| Formula | System | Theory | Remark | WF shift vs. uncoated substrate [eV] |
|---|---|---|---|---|
| clean TiN(100) surface | ordered monolayer of the thiol C12H23F3S (R-SH → RS* + ½ H2, R = 12,12,12-trifluorododecyl), 3.74 molecules per nm², 1 per cell | BEEF-vdW on rev-vdW-DF2 geometries | this kind of calculation missed its lab check; such changes were mostly too negative | 2.36 |